[rev-vdW-DF2] an adlayer of dmpd on Ru(0001), 1.59 nm² cell, dmpd: 2,4-dimethylpentadienyl: work function (0.6 per nm²) = 4.45 eV, mean Bader charge per adsorbate (0.6 per nm²) = -0.58 e, work function (1.3 per nm²) = 3.85 eV, mean Bader charge per adsorbate (1.3 per nm²) = -0.66 e, work function (1.9 per nm²) = 3.51 eV, mean Bader charge per adsorbate (1.9 per nm²) = -0.71 e
[r²SCAN+rVV10] clean (100) surface of TiN, full inhibitor layer of butylamine (bound by BuNH2 → C4H10N* + ½ H2), 1.78 nm² supercell, coverage of 5.6 molecules/nm²: work function = 2.85 eV
[RPBE//r²SCAN+rVV10] initially unpassivated copper (111) surface with nitrogen adsorbed to an areal density of 4.6 atoms/nm², simulation cell with a 0.66 nm² cross-section parallel to the surface (remark: a rebuilt layer, which a real surface needn't reach; r2SCAN+rVV10 missed its lab check on level shifts): work function = 4.88 eV, change in work function from the unmodified surface = 0.22 eV
[RPBE on rescaled r²SCAN geometries] iridium (No. 225), freestanding 1.77 nm (110) film, 13-layer slab (remark: this method missed its lab check on elements' work functions): work function = 4.79 eV